First-principles data

When a neutral Mg vacancy (next to 10 Mg and 2 Sn) in Mg14YSn (P-6m2) (32-atom cell) is calculated with hybrid DFT (HSE06), the density of states within about 0.4 eV of the Fermi level is 0.440 states/eV per atom.